First-principles data

1. HfTi2N3 (R32): DFT-PBEsol DOS near E$_{F}$ (about ±0.4 eV) 0.678 states/eV per atom, degree of spin polarisation around E$_{F}$ 1.45 %, highest spin magnetic moment among all atomic sites 0.023 Bohr magnetons, mixing energy relative to TiN and HfN in the P$\bar{6}$m2 structure 9.757 meV per atom